Calculated properties

- YSc6GaN8 (space group Cmmm): BEEF-vdW (remark: doubtful: it includes the strain energy of another functional's geometry) ΔH_f -1.58 eV/atom
- K2ThBr6 (space group P-31m): rVV10 ΔH_f -2.02 eV/atom
- K2NaAuF6 (space group Fm-3m): WC (remark: doubtful: it includes the strain energy of another functional's geometry) ΔH_f -1.98 eV/atom
- GaAl4N5 (space group Imm2): PET-MAD-S 1.6 (machine-learned potential) ΔH_f -1.44 eV/atom